Computed values

cubic perovskite thallium manganese fluoride, -2% uniaxial strain along [001] / mBJ / CBM effective mass: 0.52 m_e
orthorhombic B6NP5 [Pmm2], +3% biaxial strain in the (001) plane / DFT (PBEsol) / CBM effective mass: 0.44 m_e